First-principles data

Compound  System  Method  Remark  Polarization switching barrier [meV per formula unit]
Lu-substituted wurtzite Al₀.₈₃Sc₀.₁₇N (12.5% cation-site substitution)  0 GPa, one Al₃₄Sc₈Lu₆N₄₈ quasirandom supercell, spatially uniform +P to −P switching through P6_3/mmc  HSE06 on r2SCAN+rVV10 geometries  not checked against measurements  125.8